tetragonal B2 Fe5 V12 (P4/mbm) | r2SCAN (remark: the magnetic order is undecided) | net spin moment: 0.30 μB/atom
orthorhombic Hf1 Ru2 Se6 (Pbca) | r2SCAN+rVV10 | net spin moment: 0.00 μB/atom
trigonal In2 Si1 Te5 (P-3m1) | r2SCAN+rVV10 | net spin moment: 0.00 μB/atom
trigonal Al1 Mn6 Nb4 Zn1 (P-3m1) | r2SCAN | net spin moment: 0.00 μB/atom